Calculated properties

Ti5Mo5Ge3Si3 (space group Cm), neutral Ti antisite on the Mo site (TiMo) (4-fold site), 32-site supercell / HSE / density of states within about 0.4 eV of the Fermi level: 0.351 states/eV per atom
Mo8C3P (space group P422) / AM05 / density of states within about 0.4 eV of the Fermi level: 0.683 states/eV per atom
MnIrCoGe (space group F-43m), Sn-on-Ge substitution (SnGe), x_Sn = 25% / r²SCAN / density of states within about 0.4 eV of the Fermi level: 0.274 states/eV per atom / spin polarisation near the Fermi level: 73.85 % / net spin moment of the cell: 20.06 μB / largest spin moment on one atom: 3.594 μB
Fe2CoGaC (space group P2/m) / r²SCAN / density of states within about 0.4 eV of the Fermi level: 0.575 states/eV per atom / spin polarisation near the Fermi level: -42.23 % / largest spin moment on one atom: 2.155 μB
Ta3AlC2 MAX phase, Na-on-Ta substitution (NaTa) (3-fold site), 1 of 24 replaced / GGA-PBEsol / density of states within about 0.4 eV of the Fermi level: 0.254 states/eV per atom
Sn5BiSe6 (space group C2/m) / r²SCAN+rVV10 / density of states within about 0.4 eV of the Fermi level: 0.317 states/eV per atom
A15 Mo3Ir, Mg-on-Ir substitution (MgIr), 1 of 8 replaced / GGA-PBEsol / density of states within about 0.4 eV of the Fermi level: 0.998 states/eV per atom
xifengite (Fe5Si3), Ga-on-Fe substitution (GaFe) (15-fold site), 1 of 20 replaced / HSEsol / density of states within about 0.4 eV of the Fermi level: 0.247 states/eV per atom / spin polarisation near the Fermi level: -26.70 % / largest spin moment on one atom: 2.688 μB
A15 Mo3Sn, Pb-on-Sn substitution (PbSn), 1 of 8 replaced / GGA-PBEsol / density of states within about 0.4 eV of the Fermi level: 0.582 states/eV per atom
metallic silver, substitutional W (WAg), 1 of 27 replaced / DFT-LDA (remark: doubtful) / density of states within about 0.4 eV of the Fermi level: 0.481 states/eV per atom
ScZr2Fe (space group Pnma) / r²SCAN / density of states within about 0.4 eV of the Fermi level: 1.032 states/eV per atom
PtNi3Si5 (space group P3m1) / HISS / density of states within about 0.4 eV of the Fermi level: 0.224 states/eV per atom